Simulation summary

Cu$_2$S (copper sulfide) (C2/m) by rVV10 -> mass density 5.710 g/cm³, average nearest-neighbor distance ⟨d$_{NN}$⟩ 2.316 Å; vs observed: Cu2S (P21/c): density = 5.5 g/cm³ (specific gravity relative to water)
Pd$_3$Sn intermetallic (R$\bar{3}$m) by WC -> calculated E$_g$ 0.00 eV